{"formula": "rearranged form of amorphous HfO2 with F, then modified (added HF: 5.0 per nm²)", "case": "recoil ejection of HF from the surface, kick along the outward normal to the group HF as a whole, which has 1 F-Hf bond to the surface and whose F lies 2.49 Å below the highest atom, 1.19 nm² cell at 0 K, one trajectory after a recoil of 1.587 eV", "xc": "r2SCAN molecular dynamics", "remark": "may be off, as the trajectory didn't conserve energy well; a learned potential made the glass", "force pulling the HF back (at 13.3 fs) [eV/Å]": 0.68, "force pulling the HF back (at 28.3 fs) [eV/Å]": 0.47, "force pulling the HF back (at 46.3 fs) [eV/Å]": 0.41, "force pulling the HF back (at 64.3 fs) [eV/Å]": 0.27, "force pulling the HF back (at 85.3 fs) [eV/Å]": 0.25, "force pulling the HF back (at 109.3 fs) [eV/Å]": 0.19}